r2SCAN on HSE06 geometries gives an interstitial fluorine atom complexed with an interstitial oxygen atom in diamond cubic Si (No. 227) (charge 0, spin 1/2, about Cs symmetry, nucleus: Si with 4 Si at 2.31 to 2.37 Å and 1 F at 2.49 Å, 2.33 Å from the atom with the most spin) (remark: this charge is never the stable one; the isotropic part lacks core polarization) a ²⁹Si Fermi contact term of -52.8 MHz and an axial component b of the ²⁹Si hyperfine tensor (A∥ = a + 2b) of -1.98 MHz.